Calculated properties

compound, symmetry, system, theory, remark, result
rhodium (Rh), Fm-3m, "substitutional Mg (Rh site) at the 1/2⟨110⟩ dislocation of edge character, Burgers vector 1/2⟨110⟩, line along ⟨112⟩, glide plane (111), one defect per 9.3 Å of line", DFT (PBEsol), -, distance from Mg to its nearest atom (in the bulk) 2.69 Å; Löwdin charge of Mg (in the bulk) 1.16 e
"amorphous mixed oxide of indium, gallium and zinc in the atomic proportions 2:1:1", -, "In atom (neighbours O at 2.18, 2.21, 2.27, 2.32, 2.34 and 2.45 Å; nearest metal Zn at 3.03 Å; 4.38 Å from the defect) at an O vacancy (charge +1; the missing O was bonded to 1 In and 2 Ga; nearest metals Ga at 1.8 Å, In at 2.0 Å, Ga at 2.2 Å, Zn at 3.4 Å and In at 3.6 Å)", LAK on r2SCAN geometries, not checked against measurements; a learned potential made the glass; the isotropic part lacks core polarization; this form is never the stable one in HSE06, isotropic ¹¹⁵In hyperfine coupling 104 MHz; principal ¹¹⁵In hyperfine value (smallest in size) 102 MHz; principal ¹¹⁵In hyperfine value (middle in size) 103 MHz; principal ¹¹⁵In hyperfine value (largest in size) 106 MHz
4H-silicon carbide, P6_3mc, "Al interstitial (Al_i), 4H polytype, charge +3, no free-carrier scattering, 1e20 defects/cm³, 300 K, relaxation-time approximation", r2SCAN + T-matrix and Boltzmann transport, this method missed its lab check on dopants that give free carriers; the defect's scattering is probably a little low, phonon frequency (below which 50% of the heat is carried) 3.6 THz; phonon mean free path (below which 50% of the heat is carried) 1200 nm
wurtzite aluminum nitride, P6_3mc, "Si dopant on a N site (SiN), charge +2, spin 3/2, about C3v symmetry, nucleus: N with 4 Al at 1.84 to 1.90 Å, 3.39 Å from the atom with the most spin, mean of 3 alike", hybrid DFT (HSE06), -, principal ¹⁴N hyperfine value (smallest in size) 1.22 MHz; principal ¹⁴N hyperfine value (middle in size) 1.23 MHz; principal ¹⁴N hyperfine value (largest in size) 3.74 MHz; core-polarization part of the isotropic ¹⁴N hyperfine coupling -0.72 MHz